Calculated properties

crystal; system; method; remark; result
Rh(acac)(CO)2 on Rh(211) pre-covered with 4.5 Si atoms per nm²; 1.78 nm² cell, acac: acetylacetonate; rev-vdW-DF2; -; "net Bader charge of the adsorbate -1.47 e; change in surface work function after adsorption -0.20 eV; top harmonic vibrational frequency of the adsorbed species 3039 cm⁻¹"
In2O3 (amorphous); "In atom (with a share of the trapped electrons; neighbours O at 2.15, 2.18, 2.19 and 2.32 Å; nearest metal In at 2.88 Å; 2.01 Å from the defect) at an O vacancy (charge 0; the missing O was bonded to 3 In; nearest metals In at 1.8 Å, In at 2.0 Å, In at 2.6 Å, In at 3.5 Å and In at 3.8 Å)"; r²SCAN; "not checked against measurements; a learned potential made the glass; the structure isn't a minimum in HSE06; with the core hole its sign may differ"; "In 1s binding energy shift without final-state effects, relative to the In average in the defect-free film 0.43 eV; initial-state contribution to the In 1s binding energy shift, referenced to the same atom with no defect present 0.69 eV"
Ni interstitial in a-TiSi2O6; defect charge 0, ensemble average over cells; r²SCAN; "not checked against measurements; a learned potential made the glass; an electronic state is unsure"; overall barrier to travel 10 Å from the most stable position 1.49 eV
amorphous In-Zn-O with In:Zn = 1:1; "In atom (bonded to 6 O; 3.49 Å from the defect) at an O vacancy with one H 2.0 Å away (charge -1; as H on metal; the missing O was bonded to 3 In and 1 Zn; the metals nearest to the vacant site are Zn at 1.5 Å, In at 2.0 Å, In at 2.3 Å, In at 2.8 Å and In at 3.0 Å)"; r²SCAN; "such values missed their lab check, which had only other elements; a learned potential made the glass; it may ionize in a larger cell; metals trap two of the electrons, and in HSE06 such forms are almost never as stable as charge +1"; "nuclear quadrupole interaction constant C_Q(¹¹⁵In) 136 MHz; EFG asymmetry parameter η 0.60"
amorphous InGaZn4O7 with an amorphous Al2O3 overlayer; "O atom (bonded to 1 H at 0.97 Å and 3 Al at 1.98 to 2.10 Å; bonded to the added H; 1.7 Å into the amorphous Al2O3 from the interface) at an O vacancy with added 2 H (charge +4; 0.1 Å into the amorphous InGaZn4O7 from the interface) in a stack"; HSE06 ΔSCF; "atoms' shifts narrowly missed their lab check; one small model of the interface; includes a wider rearrangement of the stack; the passivant doesn't stay bonded at the defect"; core-level shift (CLS) of O 1s from its mean binding energy inside the pristine (defect-free) amorphous Al2O3 2.90 eV
γ-InSe (R3m) with Cl on 6.25% of the Se sites (1.1×10²¹ cm⁻³); bulk layered crystal, periodic array of neutral dopants, site beside 3 In (in its layer's upper half, along z), at the undoped r2SCAN+rVV10 lattice, no spin-orbit coupling; HSE06 on r2SCAN+rVV10 geometries; this method missed its lab check; "Moss–Burstein shift from rigid-band filling of the pure host to the same electron concentration 1.026 eV; rigid-band conductivity effective mass of the pure host at the same free-electron density 0.389 mₑ; unscreened plasmon energy of the undoped host at matched electron density in the rigid-band approximation (RBA) 1.94 eV"
CF2 adsorbed on InP(100)-(2×2), ending in P dimers with one H each; coverage 0.72 per nm², intact; rev-vdW-DF2//r2SCAN+rVV10; "not checked against measurements; at best metastable, as a reacted form is lower in r2SCAN+rVV10; a bond of the surface opens"; electronic adsorption energy ΔE_ads, exothermic negative -1.48 eV
aqueous H2PO4⁻ + Si(NH2)F2-NHSiH3 (nitride cluster model), fourth transition state of Si-N bond cleavage; "3 further explicit waters, etchant at 1 mol/L, associative path; at this point: 2 H transfers"; ωB97M-V/SMD//B3LYP-D4; -; "Si-N WBO (bond to leaving group) 0.46; IAO atomic charge at the Si centre 1.88 e; leaving-nitrogen IAO charge -0.93 e"
amorphous multicomponent oxide with In, Ga and Zn cations in a mole ratio of 2:1:3; Zn atom (bonded to 4 O at 1.91 to 2.03 Å), quenched sample no. 4, free of defects; r²SCAN; "such values missed their lab check; a learned potential made the glass"; "⁶⁷Zn quadrupolar coupling constant C_Q 19.8 MHz; EFG asymmetry parameter η 0.66"
InGaZnO4:P (R3m, 11.1% substitution on the Zn site, [P] = 1.4×10²¹ cm⁻³); crystal with separate Ga and Zn layers, neutral dopants in a periodic supercell, undoped r2SCAN lattice parameters, C_s site symmetry, without SOC; LAK on r2SCAN geometries; "not checked against measurements; the host is distorted throughout the cell; another form is close in energy, and other methods may prefer it"; Fermi energy measured from the bottom of the conduction band 1.000 eV
sphalerite (SZn); N-on-S substitution (N_S), N↑ − N↓ equivalent to 1 μB at q = +2 and 0 μB at q = +1; HSE06; it has rearranged away from the named sites; "mass-weighted lattice relaxation ΔQ between the +2 and +1 charge states 6.41 amu^½ Å; maximum atomic displacement between charge states +2 and +1 0.59 Å"
reaction Ru(C2H5)Cp(CO)2* → Ru(C2H5)(CO)2* + (Cp)* on Ru(10-15) precovered with 8.9 O per nm²; supercell area of 1.69 nm²; rev-vdW-DF2; "this method missed its lab check on clean surfaces' barriers; the layer rearranges into a higher form than its reference, and a lower one may exist; the layer has a lower arrangement that the search missed; the search may have missed a lower arrangement of the layer; DFT didn't follow the whole path"; activation energy from the adsorbed reactant 1.80 eV
fluorinated m-HfO2(-111) with 18.3 F/nm²; "reaction Hf* + F* + Ga(NMe2)3(g) → Hf(NMe2)* + GaF(NMe2)2(g) at a top Hf atom (originally bonded to 6 F; already out on the surface, 6.3 Å from its lattice site), rebuilt surface geometry, in-plane cell area 1.31 nm²"; rev-vdW-DF2//r2SCAN+rVV10; "not checked against measurements; includes a rearrangement of the surface; the surface has many rebuilt forms, and lower ones may exist; the surface is metastable, as it has a lower form"; ligand-uptake reaction energy 0.21 eV
inward diffusion of C at the Si/Ti-terminated TiSi(210) surface; axes b < c < a, 1.0 C atoms/nm², from its most stable site on the surface to that up to 2.15 Å deep; rev-vdW-DF2 + harmonic transition-state theory; not checked against measurements; "base-10 logarithm of the rate constant in s⁻¹ at 200 °C 6.5; base-10 logarithm of the rate constant in s⁻¹ at 300 °C 7.6; base-10 logarithm of the rate constant in s⁻¹ at 400 °C 8.4"
Si DB backed by three O atoms near the Si(110)/SiO2 interface; 4.3 Å into the amorphous SiO2 from interface 2, total charge 0, reaction: Si-H + H′2 → Si-H′ + HH′; HISS; "one path at one site in one model; the same calculation in HSE06 missed its lab check"; E_FS − E_IS -0.09 eV
bare rutile TiO2(110); ordered monolayer of the phosphonic acid C7H9O3P (R-PO(OH)2 → RPO3H* + H*, R = benzyl, H* on a surface anion), 3.49 molecules per nm², 2 per cell; BEEF-vdW on rev-vdW-DF2 geometries; "not checked against measurements; sensitive to the slab's thickness; protons moved, so the layer isn't quite the equation's product"; energy of reaction per attached molecule starting from the unfunctionalised substrate and the gas (negative if downhill) -1.93 eV